Computed values

compound & space group & method & result \\
\hline
InGeS3 & C2/m & MACE-MPA-0+D3(BJ) (machine-learned potential) & volume 23 Å³/atom \\
Ca2Zn3Al & Cm & HSE06 hybrid DFT & computed band gap 0.0 eV \\
Cs2Mg3Zr2S8 & P-1 & MACE-MPA-0+D3(BJ) (machine-learned potential) & volume 27 Å³/atom \\
ordered Ga0.5Al0.5As0.75Sb0.25 & R3m & HISS+SOC & computed smallest direct gap 0.756 eV \\